DFT results

[ωB97M-V//ωB97X-D3(BJ)] gaseous Rh(NH2)3⁺, cation of: triamidorhodium: spin multiplicity of the ground state = 2